DFT results

HSE06 hybrid DFT predicts that C16Co2F24Se8 (space group P-1, #2) (same cell size and shape as C16Co2F24S8) (remark: doubtful: the run may have ended in a false, metastable or unconverged electronic or spin state) has a calculated bandgap energy of 1.0 eV.
HSE06+D3(BJ) gives GaSeBr7 (space group Pc, #7) (+1% [100] uniaxial strain) a calculated bandgap energy of 3.1 eV.